{"formula": "hexagonal molybdenum monophosphide", "sg": "P-6m2", "case": "interstitial carbon (C(i)) diffusion, slowest axis ∥ [001]", "xc": "RPBE + harmonic transition-state theory on rescaled r²SCAN geometries and vibrations", "remark": "not checked against measurements; most of the impurity would be trapped at vacancies, so a measured diffusivity would be lower", "log₁₀[D(100 °C)/(m² s⁻¹)]": -29.4, "log₁₀[D(400 °C)/(m² s⁻¹)]": -18.8, "log₁₀[D(800 °C)/(m² s⁻¹)]": -14.0, "Arrhenius activation energy E_a of diffusion at 400 °C [eV]": 1.74, "log₁₀ of the diffusivity prefactor in m²/s at 400 °C": -5.8}
{"formula": "hexagonal tantalum(III) nitride", "sg": "P-62m", "case": "interstitial oxygen (O(i)) diffusion, O onto N site with N pushed out, fastest direction in the (001) plane", "xc": "RPBE + harmonic transition-state theory on rescaled r²SCAN geometries and vibrations", "remark": "not checked against measurements; a lower path may have been missed", "log₁₀[D(100 °C)/(m² s⁻¹)]": -64.8, "log₁₀[D(400 °C)/(m² s⁻¹)]": -38.2, "log₁₀[D(800 °C)/(m² s⁻¹)]": -25.8, "Arrhenius activation energy E_a of diffusion at 400 °C [eV]": 4.43, "log₁₀ of the diffusivity prefactor in m²/s at 400 °C": -5.0}
{"formula": "HfN", "sg": "Fm-3m", "case": "Br migration by the interstitial mechanism, at rest Br takes a site of N and pushes that atom out", "xc": "r²SCAN + harmonic transition-state theory", "remark": "not checked against measurements; the small cell strains the interstitial, raising its energy; the small cell strains the saddle, raising its energy; most of the impurity would be trapped at vacancies, so a measured diffusivity would be lower", "log₁₀[D(100 °C)/(m² s⁻¹)]": -44.2, "log₁₀[D(400 °C)/(m² s⁻¹)]": -27.7, "log₁₀[D(800 °C)/(m² s⁻¹)]": -20.1, "Arrhenius activation energy E_a of diffusion at 400 °C [eV]": 2.74, "log₁₀ of the diffusivity prefactor in m²/s at 400 °C": -7.2}
{"formula": "tetragonal Nb4N3", "sg": "I4/mmm", "case": "interstitial hydrogen (H(i)) diffusion, along [001], the slowest diffusion direction, tunneling neglected", "xc": "r²SCAN + harmonic transition-state theory", "remark": "not checked against measurements; a lower path may have been missed", "log₁₀[D(100 °C)/(m² s⁻¹)]": -52.5, "log₁₀[D(400 °C)/(m² s⁻¹)]": -31.2, "log₁₀[D(800 °C)/(m² s⁻¹)]": -21.5, "Arrhenius activation energy E_a of diffusion at 400 °C [eV]": 3.51, "log₁₀ of the diffusivity prefactor in m²/s at 400 °C": -4.9}